Calculations on the etch step (*Ge)SiH(OH)2 + HCl(g) → *GeH + SiHCl(OH)2(g) (HCl breaking the last Si-Ge back bond) on Ge(111), with one H on each top Ge atom (1.25 nm² cell) with r²SCAN+rVV10 (remark: its k-points omit Γ, so the gap may be too wide) yield a lowest unoccupied orbital energy ε$_{LUMO}$ of the slab relative to E$_{vac}$ (post-step, any volatile product removed) of -3.20 eV.